formula	case	theory	remark	energy of adsorption, negative when adsorption is favorable [eV]
BuOH adsorbed on α-cristobalite SiO2(101) with 2.4 OSiMe3 and 2.4 OH per nm²	molecular adsorption, coverage 0.61 nm⁻²	r2SCAN+rVV10	not checked against measurements; one of several forms of this termination	-0.90